amorphous gallium zinc oxide with an atomic Ga:Zn ratio of 1:2, O atom (neighbours Zn at 1.92 Å (which has 3 O), Zn at 1.93 Å (4 O), Zn at 1.95 Å (4 O), Zn at 2.08 Å (5 O); 3.52 Å from the defect) at an O vacancy holding one H (charge 0; as H on metal; the missing O was bonded to 1 Ga and 3 Zn; nearest metals Zn at 1.7 Å, Zn at 2.0 Å, Zn at 2.1 Å, Ga at 2.2 Å and Zn at 3.3 Å) by r²SCAN (remark: a learned potential made the glass; this form is never the stable one in HSE06) -> net s spin on the atom (in its PAW sphere) 0.006 electrons, net p spin on the atom (in its PAW sphere) 0.048 electrons
In-Ga-Zn oxide (amorphous, 2:3:1 metal atomic ratio), Ga atom (neighbours O at 1.82, 1.84 and 1.85 Å; nearest metal In at 2.96 Å; 2.19 Å from the defect) at an O vacancy with one H 4.0 Å away (charge 0; as H on metal; the missing O was bonded to 2 In and 2 Ga; the metals nearest to the vacant site are In at 1.7 Å, Zn at 1.8 Å, Ga at 2.2 Å, Ga at 3.2 Å and Ga at 3.6 Å) by r²SCAN (remark: a learned potential made the glass; it may ionize in a larger cell; this form is never the stable one in HSE06) -> net s spin on the atom (in its PAW sphere) 0.033 electrons, net p spin on the atom (in its PAW sphere) 0.052 electrons, net d spin on the atom (in its PAW sphere) 0.019 electrons
amorphous gallium zinc oxide with an atomic Ga:Zn ratio of 5:1, O atom (neighbours Ga at 1.82 Å (which has 3 O), Zn at 1.93 Å (5 O), Ga at 2.00 Å (5 O); 3.63 Å from the defect) at an O vacancy holding one H (charge 0; as H on metal; the missing O was bonded to 3 Ga; nearest metals Ga at 1.8 Å, Ga at 1.9 Å, Ga at 2.5 Å, Ga at 3.0 Å and Zn at 3.0 Å) by LAK on r²SCAN geometries (remark: a learned potential made the glass; this form is never the stable one in HSE06) -> net s spin on the atom (in its PAW sphere) 0.004 electrons, net p spin on the atom (in its PAW sphere) 0.057 electrons
InGaZnO4 (amorphous), O atom (neighbours Zn at 1.95 Å (which has 5 O), Ga at 2.06 Å (5 O), In at 2.10 Å (5 O), In at 2.21 Å (6 O); 2.57 Å from the defect) at an O vacancy with one H 2.9 Å away (charge 0; as H on metal; the missing O was bonded to 3 In and 1 Ga; the metals nearest to the vacant site are In at 1.8 Å, In at 2.2 Å, Ga at 2.2 Å, In at 3.4 Å and In at 3.6 Å) by r²SCAN (remark: a learned potential made the glass; it may ionize in a larger cell; this form is never the stable one in HSE06) -> net s spin on the atom (in its PAW sphere) 0.003 electrons, net p spin on the atom (in its PAW sphere) 0.048 electrons
In-Ga-Zn oxide (amorphous, 1:1:2 metal atomic ratio), In atom (neighbours O at 2.07, 2.11, 2.12, 2.14 and 2.53 Å; nearest metal Ga at 3.05 Å; 4.14 Å from the defect) at an O vacancy with one H 2.1 Å away (charge 0; as H on metal; the missing O was bonded to 1 In, 1 Ga and 2 Zn; the metals nearest to the vacant site are Zn at 1.6 Å, Zn at 1.9 Å, In at 2.2 Å, Ga at 3.0 Å and Ga at 3.5 Å) by LAK on r²SCAN geometries (remark: a learned potential made the glass; it may ionize in a larger cell; this form is never the stable one in HSE06) -> net s spin on the atom (in its PAW sphere) 0.003 electrons, net p spin on the atom (in its PAW sphere) 0.001 electrons, net d spin on the atom (in its PAW sphere) 0.000 electrons
In-Ga-Zn oxide (amorphous, 4:1:1 metal atomic ratio), In atom (neighbours O at 2.07, 2.08, 2.16, 2.18, 2.51 and 2.60 Å; nearest metal Zn at 3.01 Å; 6.13 Å from the defect) at an O vacancy holding one H (charge 0; as H on metal; the missing O was bonded to 3 In; nearest metals In at 1.9 Å, In at 2.3 Å, In at 2.8 Å, In at 3.1 Å and Ga at 3.1 Å) by r²SCAN (remark: a learned potential made the glass; the structure isn't a minimum in HSE06; this form is never the stable one in HSE06) -> net s spin on the atom (in its PAW sphere) 0.003 electrons, net p spin on the atom (in its PAW sphere) 0.001 electrons, net d spin on the atom (in its PAW sphere) 0.000 electrons
amorphous indium gallium oxide with an atomic In:Ga ratio of 1:5, O atom (neighbours Ga at 1.80 Å (which has 4 O), Ga at 1.95 Å (5 O), Ga at 2.12 Å (4 O); 2.65 Å from the defect) at an O vacancy holding one H (charge 0; as H on metal; the missing O was bonded to 1 In and 2 Ga; nearest metals Ga at 1.8 Å, Ga at 2.2 Å, In at 2.2 Å, Ga at 2.9 Å and Ga at 3.3 Å) by HSE06 on r²SCAN geometries (remark: a learned potential made the glass; it may ionize in a larger cell; this form is never the stable one in HSE06) -> net s spin on the atom (in its PAW sphere) 0.004 electrons, net p spin on the atom (in its PAW sphere) 0.035 electrons
amorphous indium zinc oxide with an atomic In:Zn ratio of 1:1, O atom (neighbours Zn at 2.04 Å (which has 4 O), In at 2.07 Å (4 O), In at 2.19 Å (5 O); 2.4 Å from the defect) at an O vacancy holding one H (charge 0; as H on metal; the missing O was bonded to 3 In; nearest metals In at 2.0 Å, In at 2.3 Å, Zn at 2.8 Å, In at 2.8 Å and Zn at 3.2 Å) by LAK on r²SCAN geometries (remark: a learned potential made the glass; it may ionize in a larger cell; this form is never the stable one in HSE06) -> net s spin on the atom (in its PAW sphere) 0.008 electrons, net p spin on the atom (in its PAW sphere) 0.107 electrons
amorphous indium zinc oxide with an atomic In:Zn ratio of 2:1, In atom (neighbours O at 2.09, 2.14, 2.21 and 2.23 Å; H at 2.14 Å; nearest metal In at 3.17 Å; 1.76 Å from the defect) at an O vacancy with one H 3.1 Å away (charge 0; as H on metal; the missing O was bonded to 3 In and 1 Zn; the metals nearest to the vacant site are In at 1.8 Å, In at 2.2 Å, In at 2.2 Å, In at 3.4 Å and In at 3.5 Å) by HSE06 on r²SCAN geometries (remark: a learned potential made the glass; the structure isn't a minimum in HSE06; this form is never the stable one in HSE06) -> net s spin on the atom (in its PAW sphere) 0.049 electrons, net p spin on the atom (in its PAW sphere) 0.042 electrons, net d spin on the atom (in its PAW sphere) 0.012 electrons
amorphous indium gallium oxide with an atomic In:Ga ratio of 1:2, Ga atom (neighbours O at 1.82, 1.89 and 1.89 Å; H at 1.58 Å; nearest metal In at 2.87 Å; 1.58 Å from the defect) at an O vacancy holding one H (charge 0; as H on metal; the missing O was bonded to 1 In and 2 Ga; nearest metals Ga at 1.8 Å, Ga at 1.9 Å, In at 2.5 Å, In at 3.3 Å and Ga at 3.4 Å) by LAK on r²SCAN geometries (remark: a learned potential made the glass; this form is never the stable one in HSE06) -> net s spin on the atom (in its PAW sphere) 0.035 electrons, net p spin on the atom (in its PAW sphere) 0.037 electrons, net d spin on the atom (in its PAW sphere) 0.002 electrons
amorphous gallium zinc oxide with an atomic Ga:Zn ratio of 2:1, Zn atom (neighbours O at 2.04, 2.06, 2.09, 2.16 and 2.19 Å; nearest metal Ga at 2.93 Å; 5.68 Å from the defect) at an O vacancy holding one H (charge 0; as H on metal; the missing O was bonded to 2 Ga and 1 Zn; nearest metals Ga at 1.8 Å, Ga at 2.0 Å, Zn at 2.4 Å, Ga at 3.6 Å and Ga at 3.6 Å) by LAK on r²SCAN geometries (remark: a learned potential made the glass; it may ionize in a larger cell; this form is never the stable one in HSE06) -> net s spin on the atom (in its PAW sphere) 0.008 electrons, net p spin on the atom (in its PAW sphere) 0.003 electrons, net d spin on the atom (in its PAW sphere) 0.002 electrons
In-Ga-Zn oxide (amorphous, 3:1:1 metal atomic ratio), H atom (neighbours Zn at 1.66 Å (which has 4 O), In at 2.15 Å (5 O), In at 2.36 Å (5 O); nearest O at 2.42 and 2.47 Å) at an O vacancy with one H 2.9 Å away (charge 0; as H on metal; the missing O was bonded to 2 In, 1 Ga and 1 Zn; the metals nearest to the vacant site are Ga at 1.6 Å, In at 2.2 Å, In at 2.3 Å, Zn at 2.4 Å and Ga at 3.2 Å) by HSE06 on r²SCAN geometries (remark: a learned potential made the glass; the structure isn't a minimum in HSE06; it may ionize in a larger cell; this form is never the stable one in HSE06) -> net s spin on the atom (in its PAW sphere) 0.012 electrons
amorphous indium zinc oxide with an atomic In:Zn ratio of 5:1, In atom (neighbours O at 2.02, 2.14, 2.21, 2.22, 2.37 and 2.51 Å; nearest metal In at 3.25 Å; 4.41 Å from the defect) at an O vacancy with one H 2.5 Å away (charge 0; as H on metal; the missing O was bonded to 3 In and 1 Zn; the metals nearest to the vacant site are In at 2.0 Å, In at 2.4 Å, In at 2.5 Å, In at 2.5 Å and Zn at 3.7 Å) by HSE06 on r²SCAN geometries (remark: a learned potential made the glass; it may ionize in a larger cell; this form is never the stable one in HSE06) -> net s spin on the atom (in its PAW sphere) 0.002 electrons, net p spin on the atom (in its PAW sphere) 0.001 electrons, net d spin on the atom (in its PAW sphere) 0.001 electrons
amorphous gallium zinc oxide with an atomic Ga:Zn ratio of 1:1, Zn atom (neighbours O at 1.90, 2.05 and 2.09 Å; nearest metal Zn at 2.65 Å; 1.9 Å from the defect) at an O vacancy holding one H (charge 0; as H on metal; the missing O was bonded to 1 Ga and 3 Zn; nearest metals Zn at 1.8 Å, Ga at 1.9 Å, Zn at 1.9 Å, Zn at 2.0 Å and Zn at 3.7 Å) by LAK on r²SCAN geometries (remark: a learned potential made the glass; it may ionize in a larger cell; this form is never the stable one in HSE06) -> net s spin on the atom (in its PAW sphere) 0.084 electrons, net p spin on the atom (in its PAW sphere) 0.062 electrons, net d spin on the atom (in its PAW sphere) 0.005 electrons
amorphous indium gallium oxide with an atomic In:Ga ratio of 2:1, Ga atom (neighbours O at 1.83, 1.85 and 1.87 Å; nearest metal In at 3.09 Å; 1.83 Å from the defect) with the most spin in its sphere at an O vacancy (charge +1; the missing O was bonded to 2 In and 1 Ga; nearest metals Ga at 1.8 Å, In at 2.1 Å, In at 2.3 Å, In at 3.2 Å and Ga at 3.3 Å) by r²SCAN (remark: a learned potential made the glass; the structure isn't a minimum in HSE06; it may ionize in a larger cell; this form is never the stable one in HSE06) -> net s spin on the atom (in its PAW sphere) 0.075 electrons, net p spin on the atom (in its PAW sphere) 0.062 electrons, net d spin on the atom (in its PAW sphere) 0.010 electrons
amorphous indium gallium oxide with an atomic In:Ga ratio of 1:1, H atom (neighbours Ga at 1.57 Å (which has 3 O); nearest O at 2.61 and 2.74 Å) at an O vacancy holding one H (charge 0; as H on metal; the missing O was bonded to 3 In and 1 Ga; nearest metals Ga at 2.1 Å, In at 2.5 Å, In at 2.7 Å, In at 3.2 Å and In at 3.2 Å) by HSE06 on r²SCAN geometries (remark: a learned potential made the glass; this form is never the stable one in HSE06) -> net s spin on the atom (in its PAW sphere) 0.005 electrons
amorphous gallium zinc oxide with an atomic Ga:Zn ratio of 1:5, O atom (neighbours Zn at 1.87 Å (which has 2 O), Zn at 1.89 Å (4 O), Zn at 1.89 Å (4 O); 5.05 Å from the defect) at an O vacancy holding one H (charge 0; as H on metal; the missing O was bonded to 2 Ga and 1 Zn; nearest metals Ga at 1.7 Å, Zn at 2.0 Å, Ga at 2.9 Å, Zn at 3.0 Å and Zn at 3.3 Å) by LAK on r²SCAN geometries (remark: a learned potential made the glass; it may ionize in a larger cell; this form is never the stable one in HSE06) -> net s spin on the atom (in its PAW sphere) 0.006 electrons, net p spin on the atom (in its PAW sphere) 0.033 electrons
amorphous In-Ga-Zn oxide (In:Ga:Zn = 1:2:1), In atom (neighbours O at 2.16, 2.20, 2.22, 2.23 and 2.26 Å; H at 2.34 Å; nearest metal Zn at 3.14 Å; 1.89 Å from the defect) at an O vacancy holding one H (charge 0; as H on metal; the missing O was bonded to 1 In, 2 Ga and 1 Zn; nearest metals Ga at 1.8 Å, In at 1.9 Å, Zn at 2.6 Å, Ga at 2.6 Å and In at 3.6 Å) by LAK on r²SCAN geometries (remark: a learned potential made the glass; this form is never the stable one in HSE06) -> net s spin on the atom (in its PAW sphere) 0.036 electrons, net p spin on the atom (in its PAW sphere) 0.038 electrons, net d spin on the atom (in its PAW sphere) 0.011 electrons
amorphous indium gallium oxide with an atomic In:Ga ratio of 3:1, H atom (neighbours Ga at 1.54 Å (which has 3 O); nearest O at 2.26 and 2.53 Å) at an O vacancy with one H 3.9 Å away (charge 0; as H on metal; the missing O was bonded to 1 In and 2 Ga; the metals nearest to the vacant site are Ga at 1.4 Å, In at 2.2 Å, In at 2.5 Å, In at 2.6 Å and In at 3.6 Å) by HSE06 on r²SCAN geometries (remark: a learned potential made the glass; this form is never the stable one in HSE06) -> net s spin on the atom (in its PAW sphere) 0.004 electrons
In-Ga-Zn oxide (amorphous, 3:1:2 metal atomic ratio), O atom (neighbours Ga at 1.83 Å (which has 4 O), In at 2.06 Å (6 O), In at 2.13 Å (4 O); 3.26 Å from the defect) at an O vacancy with one H 2.7 Å away (charge 0; as H on metal; the missing O was bonded to 1 In, 1 Ga and 2 Zn; the metals nearest to the vacant site are Ga at 1.7 Å, In at 2.0 Å, Zn at 2.8 Å, Zn at 3.0 Å and Zn at 3.0 Å) by r²SCAN (remark: a learned potential made the glass; it may ionize in a larger cell; this form is never the stable one in HSE06) -> net s spin on the atom (in its PAW sphere) 0.005 electrons, net p spin on the atom (in its PAW sphere) 0.041 electrons
amorphous Ga2O3, Ga atom (neighbours O at 1.82, 1.85, 1.88 and 1.88 Å; nearest metal Ga at 2.90 Å; 3.18 Å from the defect) at an O vacancy with one H 2.5 Å away (charge 0; as H on metal; the missing O was bonded to 3 Ga; the metals nearest to the vacant site are Ga at 1.8 Å, Ga at 1.8 Å, Ga at 2.5 Å, Ga at 3.1 Å and Ga at 3.4 Å) by r²SCAN (remark: a learned potential made the glass; this form is never the stable one in HSE06) -> net s spin on the atom (in its PAW sphere) 0.005 electrons, net p spin on the atom (in its PAW sphere) 0.005 electrons, net d spin on the atom (in its PAW sphere) 0.001 electrons